DFT results

Q: What does r2SCAN give for a C-for-O substitution paired with a vacant O site in baddeleyite-type HfO$_2$ (remark: C_O–v_O(+6) may not be converged)?
A: The binding energy (positive if they attract) (C_O(+4) + v_O(+2) → C_O–v_O(+6)) is -0.59 eV.